r2SCAN + SOC gives trigonal RhCaIO₆ (space group P3̄1c) an energy separation of the spin-split valence bands of 0.00 meV, a linear-in-k valence-band spin-splitting parameter of 0.00 eV Å, a spin-orbit-induced spin splitting in the conduction band of 0.00 meV and a spin-splitting parameter α of the conduction band of 0.00 eV Å.